DFT results

| crystal | method | remark | result |
|---|---|---|---|
| a single Ru adatom on Ru(0001) | RPBE | the same calculation in r2SCAN+rVV10 missed its lab check on barriers; functionals disagree on its spin | hopping diffusion barrier in the easiest direction 0.524 eV |
| isolated ruthenium adatom on the (100) surface of copper subjected to 3% tensile biaxial strain | PBEsol | not checked against measurements; the adatom is metastable, as it's lower once it enters or rearranges the surface | hopping diffusion barrier in the easiest direction 1.000 eV; barrier for exchange with a surface atom 0.409 eV |